Calculated properties

monoclinic Ca4PCl5 (space group C2/m), +1% uniaxial strain along [100] / HSE06 / computed band gap 2.83 eV
monoclinic Ge4O2SBr2 (space group C2/m) / HISS / computed smallest direct gap 2.049 eV